Calculated properties

With PET-OMAD-S (machine-learned potential), we obtain for Y5CuGa4 (space group P4/mmm, tetragonal) a bulk elastic modulus of 68 GPa.
Calculations on Co6Pd (space group P-3m1, trigonal) with MACE-MPA-0 (machine-learned potential) yield a bulk elastic modulus of 192 GPa.
Calculations on Mn2Fe2Pd5PtNi6 (space group Fmmm, orthorhombic) with PET-OMat-S (machine-learned potential) yield a bulk elastic modulus of 166 GPa.
With SevenNet-l3i5 (machine-learned potential), we obtain for ordered PtSe0.25S0.75 (space group Pm-3m, cubic) a bulk elastic modulus of 136 GPa.
Calculations on Ba5AgZn4 (space group P4/mmm, tetragonal) with PET-OMat-S (machine-learned potential) yield a bulk elastic modulus of 21 GPa.
With PBEsol, we obtain for Co5Pt6Cu (space group Cmmm) a bulk elastic modulus of 243 GPa.
With PET-OMat-S (machine-learned potential), we obtain for V2FeGa (space group Ama2) a bulk elastic modulus of 169 GPa.
Calculations on Mg2Cd2Te3S (space group Cm, monoclinic) with r2SCAN yield a bulk elastic modulus of 43 GPa.